Simulation summary

With rev-vdW-DF2, we obtain for Mo(321) with adsorbed CCCH(O)O a nearest surface Mo distance from adsorbate C of 2.04 Å, a nearest surface Mo distance from adsorbate O of 2.16 Å, a maximum C–C bond distance in the adsorbate of 1.55 Å, an adsorbate C–H bond length of 1.10 Å and a longest carbon-oxygen bond length in the adsorbate of 1.48 Å. With rev-vdW-DF2, we obtain for CH<sub>3</sub>C(CH<sub>2</sub>)CH<sub>2</sub> on Mo/N-terminated β-Mo<sub>2</sub>N(001) a nearest surface Mo distance from adsorbate C of 2.25 Å and a maximum C–C bond distance in the adsorbate of 1.51 Å.